- O-vacancy defect near the interface of an amorphous La₂O₃ film on amorphous SiO₂, distance to interface 1 = 3.3 Å, in a-SiO₂, Si coordination number 2: TASK (remark: one site in one model; shallow levels aren't counted) stable charge with the Fermi level at the VBM of amorphous La2O3 2 e, stable charge with the Fermi level at the CBM of amorphous La2O3 -2 e